First-principles data

Ba₂F₂BrI (P4mm, no. 99), neutral vacancy on the fluorine sublattice, 24 atoms per supercell by r2SCAN+D3(BJ)-ATM => net spin magnetic moment per cell 1 Bohr magnetons, maximum local spin moment 0.042 Bohr magnetons
BeCu₂Br₄ (I-42m, no. 121), bromine-site sulfur, 1 out of 20 by r2SCAN meta-GGA => net spin magnetic moment per cell 0.999 Bohr magnetons, maximum local spin moment 0.211 Bohr magnetons
NaScAs2O7 (C2), neutral As vacancy, 33-atom cell by r2SCAN+D3(BJ) => net spin magnetic moment per cell 1 Bohr magnetons, maximum local spin moment 0.377 Bohr magnetons
Lu₂ScAlO₆ (C2/m, no. 12), scandium-site titanium, 1 out of 4 by r2SCAN+D3(BJ)-ATM => net spin magnetic moment per cell 1 Bohr magnetons, maximum local spin moment 0.716 Bohr magnetons
L12 Ni₃Fe, nickel-site cadmium, 1 out of 24 by r2SCAN meta-GGA (remark: doubtful) => net spin magnetic moment per cell 40.33 Bohr magnetons
GaAl₃As₄ (Cm, no. 8), gallium-site germanium (site 1 of 2), 1 out of 4 by PBEsol+D3 (remark: doubtful: the moment doesn't fit the electron count, so bands are partly filled on this k-mesh) => net spin magnetic moment per cell 0.718 Bohr magnetons, maximum local spin moment 0.069 Bohr magnetons
InFeB2O6 (R-3), Hg substituting for In, 1 in 7 by TM (remark: not the ground state) => net spin magnetic moment per cell 30 Bohr magnetons, maximum local spin moment 4.019 Bohr magnetons
K₂Li₃I₅ (C2/m, no. 12), lithium-site magnesium (4-fold site), 1 out of 9 by rMS-RPBEl => net spin magnetic moment per cell 0.997 Bohr magnetons, maximum local spin moment 0.162 Bohr magnetons